Computed values

crystal & space group & system & functional & calculated energy band gap [eV] & observed \\
\hline
B2HfO5 & #58 & - & DD-r2SCANH with spin-orbit coupling & 6.85 & - \\
Cl6Cs2InY & #225 & - & HSE06 & 3.96 & - \\
As2Ba2Hg & #139 & - & HSE06 & 0.54 & - \\
Cl9Lu2Na3 & #1 & - & HSE06 & 6.68 & - \\
CuLi3O2 & #72 & - & r²SCAN & 2.17 & - \\
lithium sulfide & #129 & - & HSE06 & 4.47 & - \\
Ga2Se2SnTe & #156 & - & HSE06 & 0.87 & - \\
lithium cobalt oxide & #227 & - & HSE06 & 4.39 & - \\
LiSe2Y & #166 & - & HSE06 & 2.37 & - \\
Cs3F4S2Sb & #1 & - & DD-r2SCANH with spin-orbit coupling & 4.24 & - \\
BaICl & P4/nmm & - & G0W0 with spin-orbit coupling & 5.61 & - \\
Cs2AuCl & P4/mmm & - & r2SCAN+rVV10 & 2.55 & - \\
H11Na2Ta4W5 & #119 & - & r²SCAN & 0.00 & - \\
KAgFeTe2 & Cmme & - & r²SCAN & 0.98 & - \\
B3MnTc2 & #63 & - & r²SCAN & 0.00 & - \\
CaH4Y2 & #166 & - & r²SCAN & 0.00 & - \\
Mn2O3Zn & #156 & - & r²SCAN & 0.14 & - \\
InIrU & #189 & - & r²SCAN & 0.00 & - \\
Br6K3N & #12 & start: HSE06 & GW (G0W0@HSE06) & 4.60 & - \\
chromium vanadate & #30 & - & r2SCAN+U & 0.85 & CrVO4 (phase II): band gap = 2.6 eV \\
zinc indium selenide & #82 & - & HSE06 & 1.95 & band gap = 1.82 eV (defect chalcopyrite, photoelectric) \\
FLi5O2 & #156 & - & HSE06 & 5.95 & - \\
potassium superoxide & #71 & - & HSE06 & 2.36 & - \\
AlFe3Ir4 & #229 & - & r²SCAN & 0.00 & - \\
H2Li2MnN2 & #72 & - & r²SCAN & 2.14 & - \\
NaO6Ti2V & #12 & - & r2SCAN+U & 1.08 & - \\
Ga5Rh4Ru & #12 & - & PBE & 0.00 & - \\
AlBO5Ti & #4 & - & HSE06 & 4.48 & - \\
C3U2W & #164 & - & r²SCAN & 0.00 & - \\
CuLiO6Ru2 & #71 & - & HSE06 & 0.00 & - \\
NaLu2AuO4 & P-3m1 & - & DD-r2SCANH with spin-orbit coupling & 4.15 & - \\
Li3LuO3 & #14 & - & HSEsol & 6.38 & - \\